Calculated properties

Se adatom on free-standing monolayer 2H-WSe$_2$ by dielectric-dependent range-separated hybrid r²SCAN => charge state with the lowest formation energy at midgap E$_F$ 0.00 e, most positive stable charge state 0.00 e, lowest stable charge state -1 e